At the GGA-PBEsol level, the Ce-Y-Li-In compound CeYLi4In2 [#123] shows a ρ_calc of 5.057 g/cm³, a nearest-neighbor distance averaged over all atoms of 2.957 angstrom, a unit cell dimension a of 4.839 angstrom, a unit-cell edge length c of 6.823 angstrom and an average distance from the Li site to its 14 nearest neighbors of 3.156 angstrom.

According to GGA-PBEsol, the Ba-Sm-Pt compound BaSmPt4 [#216] has a ρ_calc of 15.08 g/cm³, a nearest-neighbor distance averaged over all atoms of 2.901 angstrom, a unit cell dimension a of 7.777 angstrom and an average distance from the Sm site to its 16 nearest neighbors of 3.259 angstrom.

According to r²SCAN, CaOsPtSi2 (calcium osmium platinum silicide) [#119] has a ρ_calc of 9.430 g/cm³, a nearest-neighbor distance averaged over all atoms of 2.561 angstrom, a unit cell dimension a of 4.108 angstrom, a unit-cell edge length c of 10.05 angstrom and an average distance from the Os site to its 4 nearest neighbors of 2.411 angstrom.

According to r²SCAN, MgZnGeO4 [#8] has a ρ_calc of 4.822 g/cm³, a nearest-neighbor distance averaged over all atoms of 1.887 angstrom, a unit cell dimension a of 10.96 angstrom, a length of lattice vector b of 3.052 angstrom, a unit-cell edge length c of 4.972 angstrom and an angle between the a and c axes of the conventional cell of 110.5 degrees.